Compound; Symmetry; Case; Functional; Remark; Result
TiCoPtAl; R3m, #160; gold substituting for platinum, 1 in 8; LDA; -; calculated gap between filled and empty levels 0.000 eV
Nb6Mn3O11; P-3m1; neutral O vacancy (next to 2 Mn and 2 Nb), 40-atom cell; GGA-PBEsol; "not the ground state; doubtful: the moment doesn't fit the electron count, so bands are partly filled on this k-mesh"; calculated gap between filled and empty levels 0.000 eV
SiCl2; Pnma; Bi substituting for Si, 1 in 8; HISS; -; calculated gap between filled and empty levels 0.000 eV
Ga2AlP2As; P1; neutral P vacancy (site 4 of 4), 24-atom cell; LDA; -; calculated gap between filled and empty levels 0.000 eV
ordered In₀.₅Ga₀.₅Sb; Pmn2₁, #31; mercury substituting for indium (site 2 of 2), 1 in 8; HSE; -; calculated gap between filled and empty levels 0.000 eV
CuInGeO4; Cc; Sn substituting for Ge, 1 in 4; vdW-DF2; -; calculated gap between filled and empty levels 0.194 eV
Mn2CoAl; F-43m; Pd substituting for Co, 1 in 8; HSE; doubtful: the moment doesn't fit the electron count, so bands are partly filled on this k-mesh; "calculated gap between filled and empty levels 0.000 eV; net spin moment of the cell 66 μB; largest spin moment on one atom 3.824 μB"
Al7As5Sb2; R3m; neutral Al vacancy (site 6 of 7), 42-atom cell; vdW-DF2; -; calculated gap between filled and empty levels 0.000 eV
ordered PbSe₀.₅Te₀.₅; P4/nmm, #129; neutral missing tellurium atom, 32-atom cell; LDA; -; calculated gap between filled and empty levels 0.000 eV
SrBiBS₄; P-1, #2; neutral sulfur on the bismuth site, 28-atom cell; HSE; -; "calculated gap between filled and empty levels 1.142 eV; net spin moment of the cell 1 μB; largest spin moment on one atom 0.246 μB"
RuAl₂; Fddd, #70; strontium substituting for ruthenium, 1 in 8; r²SCAN; -; calculated gap between filled and empty levels 0.000 eV
InGa5Sb6; P3m1; neutral Ga vacancy (site 3 of 5), 48-atom cell; vdW-DF-cx; -; calculated gap between filled and empty levels 0.000 eV
Ag₂SnTe₃; Fdd2, #43; -; LDA; doubtful: the k-points may have missed a band edge, or a crossing of bands; calculated gap between filled and empty levels 0.067 eV
Ta₆NbVC₄; P3m1, #156; neutral vanadium self-interstitial, 48-atom cell; HSE; -; calculated gap between filled and empty levels 0.000 eV
ZrPdGe; Pnma, #62; aluminum substituting for germanium, 1 in 8; HSE; -; calculated gap between filled and empty levels 0.000 eV
Ba3Sc2Bi4; C2/m; neutral Bi vacancy (6-fold site), 27-atom cell; N12; -; calculated gap between filled and empty levels 0.000 eV